DFT results

With PBEsol, we obtain for a neutral S vacancy (site 2 of 6) in Mg3Cd2HgS6 (Cm) (36-atom cell, from the pure elements) a defect formation enthalpy ΔH_f of 2.28 eV. With HSE06, we obtain for a Sr dopant on a Ba site (Sr_Ba) (site 1 of 2) in trigonal Ba3Hf2InO9 (P-3m1, trigonal) (sublattice concentration 1/6) a density of states within about 0.4 eV of the Fermi energy of 0.629 states/eV per atom. With MACE-MPA-0+D3(BJ) (machine-learned potential), we obtain for a Ti dopant on an Al site (Ti_Al) (next to 1 N) in rhombohedral Al6C3N2 (R-3m, rhombohedral) (sublattice concentration 1/24) a substitutional energy of -0.34 eV. Calculations on tetragonal BiMgRb (P4/nmm, tetragonal) with revTPSS (remark: doubtful: it includes the strain energy of another functional's geometry) yield an E_form of -0.50 eV atom⁻¹. With r²SCAN, we obtain for a vanadium dopant on a Mo site in orthorhombic MoNi2Si3 (Pmc21, orthorhombic) (sublattice concentration 1/4) a substitutional energy of 0.14 eV. Calculations on Au5In8Sb2 (Cm) with vdW-DF3-opt2 yield a density of states within about 0.4 eV of the Fermi energy of 0.357 states/eV per atom. With GW (G0W0@r2SCAN), we obtain for neutral interstitial Zn (Zn_i) in rhombohedral ordered Cd0.25Zn0.75S0.75Te0.25 (R3m, rhombohedral) (cell size N_atoms = 32) a computed maximum gap around the Fermi energy of 2.607 eV and a computed gap between the highest occupied and lowest unoccupied levels of 2.607 eV. With HSE06, we obtain for a Se dopant on a Mo site (Se_Mo) in monoclinic molybdenum diarsenide (C2/m, monoclinic) (sublattice concentration 1/12) a density of states within about 0.4 eV of the Fermi energy of 0.274 states/eV per atom. With r2SCAN0, we obtain for Cd2SnGeP3As (P1) (remark: doubtful: it includes the strain energy of another functional's geometry) a mixing energy relative to Cd2Ge2P3As and Cd2Sn2P3As in the C2 structure of 3.722 meV/atom. Calculations on neutral interstitial Sn (Sn_i) in trigonal Hf3MnSn2Zr3 (P31m, trigonal) (cell size N_atoms = 27) with AM05 yield a density of states within about 0.4 eV of the Fermi energy of 0.772 states/eV per atom. With PBEsol, we obtain for an As dopant on a Te site (As_Te) (next to 3 In) in tetragonal AgIn5Te8 (P-42m, tetragonal) (sublattice concentration 1/16) a substitutional energy of 0.65 eV. Calculations on a Bi dopant on an As site (Bi_As) (site 1 of 2) in monoclinic AsRuSe (P21, monoclinic) (sublattice concentration 1/12) with DD-r2SCANH yield a computed maximum gap around the Fermi energy of 1.245 eV and a computed gap between the highest occupied and lowest unoccupied levels of 1.245 eV.